Calculated properties

| Compound | Case | Functional | Remark | Shortest axis of the pseudocubic unit cell [Å] | Pseudocubic lattice parameter bpc, with apc ≤ bpc ≤ cpc [Å] | Longest cell edge in the pseudocubic setting [Å] |
|---|---|---|---|---|---|---|
| HfO2:Ni (3.12 cat%) in the monoclinic P21/c phase with compensating V_O on 1.56% of sites | fully relaxed Hf31NiO63 supercell, one special quasi-random structure | r2SCAN+rVV10 | not checked against measurements | 5.093 | 5.170 | 5.266 |
| HfO2:In,Ta (3.12 and 3.12 cat%, respectively) in the monoclinic P21/c phase | fully relaxed Hf30InTaO64 supercell, one special quasi-random structure | HSE06 hybrid DFT | not checked against measurements | 5.125 | 5.171 | 5.303 |
| Hf0.5Zr0.5O2:Y (6.25 cat%) in the monoclinic P21/c phase with compensating V_O on 1.56% of sites | on a (111) polar-phase template at +2% epitaxial strain, in its own energetically favored orientation, one Hf15Zr15Y2O63 quasirandom configuration | r2SCAN+rVV10 | not checked against measurements | 4.985 | 5.135 | 5.327 |
| polar orthorhombic (Pca21) ZrO2 | in-plane lattice fixed to the polar phase's (001) plane at +3% biaxial strain, most stable orientation of this phase | r2SCAN meta-GGA | not checked against measurements | 4.987 | 5.224 | 5.445 |